Calculations on a parallel bilayer of H-MoTe2 in AbA AbA stacking (under a vertical pressure of 2 GPa, sites lettered from the bottom, anions in capitals) with rev-vdW-DF2 (remark: not checked against measurements; sensitive to the choice of valence shells) yield an energy (enthalpy) relative to AbA BcB stacking of 186.54 meV per unit cell and an interlayer spacing between the facing atomic planes of 3.885 Å.
Calculations on a parallel bilayer of WS2 with its upper layer shifted 5/12 of the cell's long diagonal from AbA AbA stacking (under a vertical pressure of 4 GPa, sites lettered from the bottom, anions in capitals, AbA BcB is at 1/3) with r²SCAN+rVV10 (remark: not checked against measurements) yield an energy (enthalpy) relative to AbA BcB stacking of 19.48 meV per unit cell, an interlayer spacing between the facing atomic planes of 2.851 Å and an electrostatic potential step (vacuum above minus below) of -69.2 mV.
Calculations on parallel-stacked bilayer MoSe2 at the midpoint of the sliding path from AbA BcB to AbA CaC (under a vertical pressure of 4 GPa, sites lettered from the bottom, anions in capitals) with HSE06-D3(BJ) on r²SCAN+rVV10 geometries (remark: not checked against measurements; sensitive to the layer spacing, which this method didn't relax) yield an energy (enthalpy) relative to AbA BcB stacking of 57.42 meV per unit cell.
With HSE06-D3(BJ) on r²SCAN+rVV10 geometries, we obtain for untwisted bilayer WSe2 with stacking sequence AbA-AbA (under a vertical pressure of 8 GPa, sites lettered from the bottom, anions in capitals) (remark: not checked against measurements; sensitive to the layer spacing, which this method didn't relax) an energy (enthalpy) relative to AbA BcB stacking of 433.41 meV per unit cell.